DFT results

Ba2PN3 in P-1, (001) surface, 12.5 Å film
functional: r2SCAN+D3(BJ)-ATM+SOC
remark: doubtful: it includes the strain energy of another functional's geometry
γ_surf: 0.99 J/m²

NiAgCu5 in I4mm, (100) surface, 3.9 Å film
functional: PBEsol
γ_surf: 1.87 J/m²

LaIrAl2 (11-20) surface in R3m, film thickness 4.4 Å
functional: PBEsol
γ_surf: 1.38 J/m²

YPd2Au8 (100) surface in C2/m, film thickness 7.2 Å
functional: HSE06
remark: doubtful: it includes the strain energy of another functional's geometry
γ_surf: 1.10 J/m²

ScZr5Rh6 in Cmmm, (010) surface, 13.8 Å film
functional: r2SCAN
γ_surf: 1.51 J/m²

MoRuAl (110) surface in I4mm, film thickness 4.2 Å
functional: r2SCAN
γ_surf: 2.63 J/m²

MnNi2 (101) surface in I41/amd, film thickness 10.4 Å
functional: r2SCAN
γ_surf: 2.34 J/m²

MgSbSe2I (100) surface in C2/m, film thickness 6.6 Å
functional: PET-OMat-S (machine-learned potential)
γ_surf: 0.16 J/m²

HfPdCu (110) surface in I4mm, film thickness 9.5 Å
functional: PBEsol
γ_surf: 1.76 J/m²

Al5P4Sb in I-4, (100) surface, 17.7 Å film
functional: HSE06
γ_surf: 1.43 J/m²

Nb2Ru (001) surface in I4/mmm, film thickness 19.1 Å
functional: r2SCAN
γ_surf: 3.32 J/m²

Sc2Au2Zn3 (100) surface in C2/m, film thickness 8.8 Å
functional: r2SCAN
γ_surf: 1.38 J/m²